[rVV10] SnF4 in No. 15, external pressure of 1 GPa: average electron effective mass = 0.47 m_0
[DFT-r2SCAN] GaPO4 in No. 180: average electron effective mass = 0.50 m_0